Simulation summary

PBE run on (001)-oriented AlSc2N3 surface (I4/mmm, tetragonal), 13.1 Å film finished: electron affinity = 2.9 eV
PBEsol run on Zr3Cl2F4, atomically thin sheet finished: electron affinity = 2.9 eV
PBEsol run on (0001)-oriented α-Rh2O3 surface, 14.0 Å film finished: electron affinity = 4.6 eV
PBEsol run on (001)-oriented monoclinic WZnO4 surface, 5.0 Å film finished: electron affinity = 4.3 eV